{"formula": "OH-terminated a-SiO2, 4.1 OH/nm²", "case": "etch step (*O)3Si(OH) + HF(g) + HF(g) → (*O)3SiF + HF(g) + H2O(g) (HF replacing OH, with a second HF as the proton's relay), starting geometry around one Si atom: Si-O bonds of 1.59, 1.61, 1.64 and 1.65 Å, in a cell of 1.45 nm²", "xc": "rev-vdW-DF2//r²SCAN+rVV10", "remark": "r2SCAN+rVV10 missed its lab check on barriers; one patch of a glass that a learned potential made; one site of one small amorphous model; the surface is metastable, as it has a lower form", "reaction barrier with respect to the adsorbed reactant [eV]": 1.23, "transition-state energy vs. reactants at infinite separation [eV]": -0.14, "Ea,rev (from the adsorbed products) [eV]": 0.66, "effective activation energy Ea,eff (largest uphill climb from any state to a later one, desorption included) [eV]": 1.28}